Computed values

compound & system & method & remark & result \\
\hline
atomic N adsorbed on TiN(111), with a full layer of NH in the places of the next N & 1.08 adsorbates per nm² & r²SCAN+rVV10 & an idealized termination; a bond of the surface opens & adsorbate net charge from Bader analysis -0.99 e; Δφ upon adsorption 0.49 eV; adsorbate magnetic moment, Hirshfeld spin analysis, magnitude 0.00 μ_B \\
RuCp2 adsorbed on fluorinated rutile SnO2(110), with 4.7 terminal F and 4.7 bridging F per nm² & adsorbed as the whole molecule, 0.78 per square nanometre & r²SCAN+rVV10 & the gap nearly closes, so it's sensitive to the cell and method & adsorbate net charge from Bader analysis 0.83 e; adsorption-induced vacuum level shift -3.32 eV; adsorbate magnetic moment, Hirshfeld spin analysis, magnitude 0.85 μ_B \\